At the DD-r2SCANH with spin-orbit coupling level, ordered Cs1.5Na0.5WO4 in #81 shows a calculated band-gap energy of 8.3 eV.
According to HSE06 hybrid DFT, monazite-type SrCrO4 has a calculated band-gap energy of 4.3 eV. In experiments on it, the band gap is 2.44 eV.
At the HSE06 hybrid DFT level, matlockite-type SrIF shows a calculated band-gap energy of 5.5 eV.
According to r2SCAN meta-GGA, LiMgBe3N3 in #166 has a calculated band-gap energy of 3.8 eV.
According to r2SCAN+rVV10, LuPdPb in #216 has a calculated band-gap energy of 0.0 eV.
At the r2SCAN+rVV10 level, Sc4O4SeS in P63/mmc shows a calculated band-gap energy of 1.5 eV.
At the vdW-DF3-opt2 level, SnGe2S6 in #68 shows a calculated band-gap energy of 0.8 eV.
At the an optimally tuned hybrid level, ScO(OH) in Cmc21 shows a calculated band-gap energy of 7.8 eV.
According to DD-r2SCANH, LiSiBO4 in I-4 has a calculated band-gap energy of 11.0 eV.
At the r2SCAN meta-GGA level, Lu5Ni2Sb in #140 shows a calculated band-gap energy of 0.0 eV.
According to HSE06 hybrid DFT, TlBi2CuSe4 in #160 has a calculated band-gap energy of 0.8 eV.
According to r2SCAN meta-GGA, SmRh2B2C in #139 (remark: 4f levels left out) has a calculated band-gap energy of 0.0 eV.
At the HSE06 hybrid DFT level, CeNH in #166 shows a calculated band-gap energy of 2.2 eV.
At the r2SCAN+rVV10 level, LiAlTiO4 in P4122 shows a calculated band-gap energy of 3.5 eV.
At the HSE06 hybrid DFT level, FrPaO3 in #221 shows a calculated band-gap energy of 4.5 eV.
At the HSE06 hybrid DFT level, TlSbF8 in #2 shows a calculated band-gap energy of 5.0 eV.